| formula | symmetry | system | functional | remark | result |
|---|---|---|---|---|---|
| NbSSe | - | sheet, +1.5% biaxial strain in its plane | PET-OMat-S (machine-learned potential) | - | strain energy 5.439 meV per atom; mean in-plane stress (σ_xx + σ_yy)/2 (negative in compression) 1.606 N/m |
| orthorhombic SeTiO4 | Cmmm | - | PET-MAD-S 1.6 (machine-learned potential) | without LO-TO splitting | highest Γ-point phonon frequency 636 cm^-1 |
| trigonal Al2CuIr | P3m1 | - | DFT (PBE) | - | N(E) within ~0.2 eV of E_F 0.412 states/eV per atom; ⟨v_F⟩ 6.430 10⁵ m/s |
| monoclinic SnGe | C2/m | - | revTPSS | - | N(E_F) 0.464 states/eV per atom |